DFT results

At the r2SCAN+rVV10 level, TaSn2PtS8 in P2/m (-1% biaxial strain in the (001) plane) shows a maximum distance from Sn to its first-shell neighbors of 2.546 Å and an ε$_⊥$ (normal to the (001) plane) of 0.907 %. According to DFT-HSE06, CsScSSe in R3m has a theoretical lowest direct band-gap energy E$_{dir}$ of 3.141 eV, a G$_{VRH}$ of 27.99 GPa, an isotropic Young's modulus in the Voigt–Reuss–Hill (VRH) scheme of 69.63 GPa, a C$_{11}$ of 83.36 GPa, a C$_{12}$ of 24.54 GPa and a C$_{13}$ of 23.93 GPa.